First-principles data

O vacancy near the interface of the (001) face of monoclinic HfO₂ on amorphous SiO₂, site 3.4 Å inside monoclinic HfO₂, counted from interface 1, coordinated to 3 Hf | HSE06 (remark: one site in one model; shallow levels aren't counted; the defect moves or rebonds away from this site) | most stable charge state for EF at the valence band maximum of monoclinic HfO₂: 2 e | most stable charge state with the Fermi level at the conduction-band minimum of monoclinic HfO₂: -2 e